the reaction RuF5* + AlCl2* → RuF4* + AlCl2F* on the Al-terminated RuAl(100) surface was studied in rev-vdW-DF2, where its Ru-F distance in the transition state (breaking bond) equals 2.72 Å, its F-Al distance in the transition state (forming bond) equals 3.85 Å, its magnitude of the transition state's imaginary frequency (rigid slab) equals 195 cm-1, its net Bader charge on the adsorbate in the transition state equals -2.97 e and its zero-point correction to the forward barrier equals -0.03 eV.
the surface reaction RuOF_ads → RuO_ads + F_ads on Ru(0001) with 13.8 × 10¹⁴ cm⁻² of preadsorbed Zn (slab area 1.02 × 10⁻¹⁴ cm² per cell) was studied in rev-vdW-DF2, where its Ru-F distance in the transition state (breaking bond) equals 2.67 Å, its magnitude of the transition state's imaginary frequency (rigid slab) equals 140 cm-1, its net Bader charge on the adsorbate in the transition state equals -1.43 e and its zero-point correction to the forward barrier equals -0.01 eV.